Computed values

According to the RPA on formation and cohesion (on r2SCAN's orbitals), tetragonal Co-Zn compound CoZn (space group P4/mmm) (remark: from ferromagnetic hcp Co) has a formation energy by the RPA of 0.036 eV per atom.
According to HSE06, Ca3In(BO3)3 (space group R-3) has a computed least direct gap of 5.42 eV and a computed band gap with spin-orbit coupling of 5.33 eV.
At the r2SCAN+U+rVV10 level, monoclinic Mn5(TeO3)4Cl2 (space group P2_1/c) shows a formation energy of -1.60 eV/atom.
At the r2SCAN+rVV10 level, the (001) surface of monoclinic (HI)(I2) (space group P2_1/c) shows an ionization energy of 6.43 eV.
According to derived from G0W0@HSE06, tetragonal Ta9O21(PO4) (space group I-4) has a widening of HSE06's gap by G0W0 of 0.87 eV.
According to evGW0, mullite-type Al5O6(BO3) has a computed band gap of 8.67 eV.
At the r2SCAN+rVV10 level, RbAlBr6 (space group P1) shows a formation energy of -1.16 eV/atom.
According to r2SCAN+U, rhombohedral Ni7(TeO3)6Cl2 (space group R-3) has a density of 5.22 g/cm³ and an energy above competing phases of -2 meV/atom.
According to r2SCAN, Zr6PtBi2 (space group P-62m) has a volume of 22.8 Å³/atom.
According to HSE06, trigonal NiAsO3 (space group P-31m) has a largest atomic moment of 1.72 μB, a magnetisation of 0.00 T and a lead of parallel spins over the best other order of -8 meV per magnetic atom.
At the r2SCAN level, the (001) surface of TiV5 (space group C2/m) shows a surface energy of 2.44 J/m2.
At the r2SCAN+rVV10 level, Y2TiSnO7 (space group Imma) shows a computed band gap of 3.39 eV.
At the r2SCAN level, Fe5Al4Si (space group P4/mmm) shows a largest atomic moment of 2.21 μB, a magnetisation of 0.00 T, a size of the spin polarisation at Fermi level of 0.00 % and a lead of parallel spins over the best other order of -9 meV per magnetic atom.
According to r2SCAN, cubic La-Ru-In compound La3RuIn (space group Pm-3m) has a formation energy of -0.42 eV/atom.
At the r2SCAN level, the (100) surface of fct iron platinum shows a work function of 4.51 eV.
According to r2SCAN+U, rhombohedral ZnFe(CO3)2 (space group R-3) has a largest atomic moment of 3.51 μB, a magnetisation of 0.00 T and a lead of parallel spins over the best other order of -1 meV per magnetic atom.
According to r2SCAN+rVV10, the (11-20) surface of Mg5Te4Se (space group P3m1) has a surface energy of 0.44 J/m2.
According to r2SCAN, monoclinic ScB3O6 (space group C2) has a bulk modulus of 80 GPa.
According to r2SCAN, cubic LaPtSb (lanthanum platinum antimonide) (space group F-43m) has a relative energy of the ZrBeSi-type form of -39 meV per atom.
According to r2SCAN+rVV10, the (113) surface of monoclinic Cu2Te3 (copper telluride) (space group C2/m) has a surface energy of 0.37 J/m2.
At the r2SCAN level, β-Ga2Se3 (space group Cc) shows a computed band gap of 1.62 eV. In experiments on it, the band gap is 2.04 eV (β, 77 K, indirect, electroabsorption).
According to r2SCAN, tetragonal Mn2GaSi (manganese gallium silicide) (space group I4mm) has a density of 6.42 g/cm³, an energy above competing phases of 182 meV/atom, a cohesive energy of 3.61 eV/atom and a states at Fermi level of 0.35 per eV per atom.
At the r2SCAN level, the (11-20) surface of hexagonal MnAl2Si (manganese aluminum silicide) (space group P6_3/mmc) shows a work function of 4.44 eV.
At the r2SCAN level, tetragonal Mn-Ga-Al compound MnGaAl2 (space group I4/mmm) shows a density of 5.07 g/cm³, an energy above competing phases of 23 meV/atom, a cohesive energy of 3.50 eV/atom and a states at Fermi level of 0.33 per eV per atom.
At the DFT (HSE06) level, monoclinic HfV2O6 (hafnium vanadium oxide) (space group C2/m) shows a band gap of the HSE06 run from which G0W0 starts of 2.96 eV.
According to HSE06, yttrium gallium garnet (Y3Ga5O12) has a computed least direct gap of 5.35 eV. Experimentally, Y3Ga5O12 (Ia-3d) has a band gap of 6.6 eV (garnet, 298 K).
At the r2SCAN level, the (51-2) surface of monoclinic RaPd3P2 (radium palladium phosphide) (space group C2/m) shows a surface energy of 0.67 J/m2.
At the G0W0@r2SCAN level, tetragonal Ga2SnTe (gallium tin telluride) (space group I-42d) shows a least direct gap by G0W0 from r2SCAN of 0.65 eV and an excess of the least direct gap over the band gap by G0W0 from r2SCAN of 0.00 eV.
At the r2SCAN level, the (111) surface of half-Heusler NbCoSn (ISPIN = 1) (remark: may be polar) shows a surface energy of 2.17 J/m2.
According to HSE06, orthorhombic Cs2CoF5 (cesium cobalt fluoride) (space group Cmmm) has a formation energy of -2.65 eV/atom.
According to r2SCAN, the (100) surface of orthorhombic TlAsO2 (space group Pbcm) has a surface energy of 0.10 J/m2.
According to PBEsol+DMFT at 600 K with a fixed double counting, Ru2FeSn (space group Fm-3m) has a magnetic ions' share of the states at the poorer edge of the gap by DMFT, taken as 0 if there is no gap or a wide band sets it of 0.00 % and a mean lasting moment of the Fe atoms by DMFT of 2.83 μB.